First-principles data

HfO₄Zr (Pc, No. 7), nitrogen–aluminum complex (N_O–Al_Zr), polar orthorhombic phase, Hf and Zr in alternate (001) planes, charge +1, spin 1/2, on the O site with 1 Hf and 2 Zr at a mean 2.11 Å, about C1 symmetry, nucleus: Al with 4 O at 1.81 to 2.01 Å and 1 N at 1.93 Å, part of the defect, 1.93 Å from the atom with the most spin | DD-PBE0 on HSE06 geometries | ²⁷Al nuclear quadrupole coupling constant (NQCC): -9.74 MHz | Voronoi atomic spin population ρ: -0.004 electrons
Si, substitutional technetium (Tc_Si), total magnetic moment 2 μB for q = +1 and 1 μB for q = 0 | HISS (remark: such barriers missed their lab check, and real ones can be far lower) | E_b,n (classical, CC diagram, q = +1 before capture): 2.46 eV | classical hole capture barrier at charge 0 from the configuration coordinate diagram: 0.11 eV | E_b (Marcus), hole capture, q = 0: 0.09 eV
wurtzite AlN with Mg on 12.5% of the cation sites and Hf on 12.5% of the cation sites, with the dopants filling whole columns along c, stress-free, Al36Mg6Hf6N48 cell, lowest unconstrained path found for polarization reversal in 48 formula units | HSE06 on r²SCAN+rVV10 geometries | calculated band gap (at the transition state): 4.4 eV
MoSi₂ (I4/mmm, No. 139), interstitial chlorine (Clᵢ), another low-energy configuration, substitutional Cl on the Si sublattice with the ejected Si left off-lattice, Cl with 5 Mo and 5 Si neighbors and 0.22 Å from the closest Si site of the perfect crystal | r²SCAN (remark: rough, from a coarse k-mesh) | relaxation volume: 24.9 Å³